At the HSE level, a Cd-for-Mg substitution in ordered Mg0.25Zn0.75Se in P-43m (alloy with an ordered atomic arrangement) shows a nearest-neighbour Cd–Se distance, charge state 0 of 2.61 Å and a cadmium displacement from the lattice site in the 0 charge state of 0.01 Å.